1. HfWZr₂Si₄ (Pm), uniaxial strain ∥ [010]: -2%: PBEsol longest distance from Hf to its first shell of neighbours 2.871 Å, mean transverse strain 0.693 %
2. ordered Hf₀.₅Ti₀.₅Mo (P2/m), at p = 6 GPa: PBEsol longest distance from Hf to its first shell of neighbours 3.190 Å, change in volume -3.094 %
3. ordered Hf₀.₂₅Ti₀.₇₅Si (Pmmm), -1% (001) biaxial strain: PBE longest distance from Hf to its first shell of neighbours 2.911 Å, strain normal to the (001) plane 0.888 %
4. Hf₂ZrTiO₈ (Pmm2), uniaxial strain ∥ [100]: +3%: PBE longest distance from Hf to its first shell of neighbours 2.169 Å, mean transverse strain -0.892 %